compound; symmetry; functional; result
Gd6RhCl10; P-1, No. 2; r2SCAN+rVV10 shifted to the HSE06 gap; "refractive index at 589 nm (at 32° from a) 1.60; refractive index at 589 nm (nearly perpendicular to the ab plane) 1.91; refractive index at 589 nm (at 27° from b) 2.25"
CsAc2(IO6)(O2); P2/m, No. 10; r2SCAN shifted to the HSE06 gap; "refractive index at 589 nm (at 21° from a) 1.87; refractive index at 589 nm (at 37° from c) 1.89; refractive index at 589 nm (along b) 1.90"
RbK5Bi2; P3m1; r2SCAN+rVV10 shifted to the HSE06 gap; "refractive index at 589 nm (across c) 2.97; refractive index at 589 nm (along c) 2.47"
potassium plumbate (K2PbO3); Pnma, No. 62; r2SCAN shifted to the HSE06 gap; "refractive index at 589 nm (along a) 2.04; refractive index at 589 nm (along b) 1.93; refractive index at 589 nm (along c) 1.95"
C10H14MnN8O2; P-1, No. 2; r2SCAN+rVV10 shifted to the HSE06 gap; "refractive index at 589 nm (at 19° from c) 1.56; refractive index at 589 nm (at 41° from a) 1.62; refractive index at 589 nm (at 13° from b) 1.86"
Na2Pb3USe6; C2/m, No. 12; r2SCAN+rVV10 shifted to the HSE06 gap; "refractive index at 589 nm (at 10° from a) 2.92; refractive index at 589 nm (along b) 3.01; refractive index at 589 nm (at 29° from c) 3.21"
FrPrSe4; P4/nbm, No. 125; r2SCAN+rVV10 shifted to the HSE06 gap; "refractive index at 589 nm (across c) 2.97; refractive index at 589 nm (along c) 2.42"
Li2ZrSn3S6; C2/m, No. 12; r2SCAN shifted to the HSE06 gap; "refractive index at 589 nm (along b) 3.53; refractive index at 589 nm (at 12° from a) 3.65; refractive index at 589 nm (at 28° from c) 4.65"
SrCdMn2F8; Cmmm, No. 65; r2SCAN+U shifted to the HSE06 gap; "refractive index at 589 nm (along a) 1.49; refractive index at 589 nm (along b) 1.48; refractive index at 589 nm (along c) 1.51"
KTl2NdI6; R3; r2SCAN+rVV10 shifted to the HSE06 gap; "refractive index at 589 nm (across c) 2.16; refractive index at 589 nm (along c) 2.11"
C8H12MgN2O8; P2_1/c, No. 14; r2SCAN+rVV10 shifted to the HSE06 gap; "refractive index at 589 nm (nearly perpendicular to the ab plane) 1.57; refractive index at 589 nm (at 8° from a) 1.68; refractive index at 589 nm (along b) 1.77"
BiGaTeO6; P-31c, No. 163; r2SCAN shifted to the HSE06 gap; "refractive index at 589 nm (across c) 2.15; refractive index at 589 nm (along c) 2.16"
molybdenum trioxide (MoO3); P-1, No. 2; r2SCAN shifted to the HSE06 gap; "refractive index at 589 nm (nearly perpendicular to the ab plane) 2.40; refractive index at 589 nm (at 11° from b) 2.49; refractive index at 589 nm (at 3° from a) 2.61"
LiAcTh2N4; Cmcm, No. 63; r2SCAN shifted to the HSE06 gap; "refractive index at 589 nm (along a) 3.04; refractive index at 589 nm (along b) 2.89; refractive index at 589 nm (along c) 2.68"
RbCO; I4/mmm; r2SCAN shifted to the HSE06 gap; "refractive index at 589 nm (across c) 1.60; refractive index at 589 nm (along c) 1.98"
C14H26Cl4Hg2N2O4P2S2; P-1, No. 2; r2SCAN+rVV10 shifted to the HSE06 gap; "refractive index at 589 nm (at 14° from b) 1.71; refractive index at 589 nm (at 39° from a) 1.82; refractive index at 589 nm (at 51° from a) 1.92"
Ba2LuBiO6; R-3, No. 148; r2SCAN shifted to the HSE06 gap; "refractive index at 589 nm (across c) 2.14; refractive index at 589 nm (along c) 2.13"
C12H22Co5O14; P-1, No. 2; r2SCAN+rVV10 shifted to the HSE06 gap; "refractive index at 589 nm (at 58° from b) 1.58; refractive index at 589 nm (at 30° from c) 1.62; refractive index at 589 nm (at 32° from a) 1.69"
Ba3CaIrO6; R-3c, No. 167; r2SCAN shifted to the HSE06 gap; "refractive index at 589 nm (across c) 1.86; refractive index at 589 nm (along c) 1.63"
Li6V2O7; P-1, No. 2; r2SCAN+U shifted to the HSE06 gap; "refractive index at 589 nm (at 43° from c) 1.96; refractive index at 589 nm (at 44° from a) 2.02; refractive index at 589 nm (at 55° from c) 2.18"
Ba5Sb8S17; C2/c; r2SCAN+rVV10 shifted to the HSE06 gap; "refractive index at 589 nm (at 45° from c) 2.71; refractive index at 589 nm (along b) 3.18; refractive index at 589 nm (at 30° from a) 3.30"
GdOAt; P4/nmm; r2SCAN+rVV10 shifted to the HSE06 gap; "refractive index at 589 nm (across c) 2.38; refractive index at 589 nm (along c) 2.23"
Rb3Sc2F9; R-3c, No. 167; r2SCAN shifted to the HSE06 gap; "refractive index at 589 nm (across c) 1.48; refractive index at 589 nm (along c) 1.46"
Li2MgPt2O6; C2/m, No. 12; r2SCAN shifted to the HSE06 gap; "refractive index at 589 nm (perpendicular to the ab plane) 2.10; refractive index at 589 nm (along b) 2.35; refractive index at 589 nm (along a) 2.40"